First-principles data

- 4H-SiC in P63mc, point defect V_C, 4H polytype, charge -1, spin 1/2, on the quasi-cubic site of C, about Cs symmetry, nucleus: C with 4 Si at 1.87 to 1.95 Å, 3.54 Å from the atom with the most spin, mean of 2 alike: DD-PBE0 on HSE06 geometries A_iso(¹³C) 20.8 MHz, b(¹³C) (where A∥ = a + 2b) 3.23 MHz, integrated spin magnetization in the atom's Voronoi volume 0.032 electrons